compound & space group & system & method & remark & result \\
\hline
Zn atom inserted into amorphous Y$_2$O$_3$ & - & for q = +2, averaged over cells with only the lowest-energy site of each counted & r2SCAN & this method missed its lab check; a learned potential made the glass & distance from Zn to its nearest neighbor 1.88 Å \\
W & Im-3m & Zn on W's site at the 1/2⟨111⟩ 71° mixed dislocation, Burgers vector 1/2⟨111⟩, line along ⟨111⟩, glide plane (110), one defect per 8.2 Å of line & PBEsol & - & d$_{NN}$(Zn) in the bulk 2.75 Å; Löwdin atomic charge on Zn (bulk) 1.11 e \\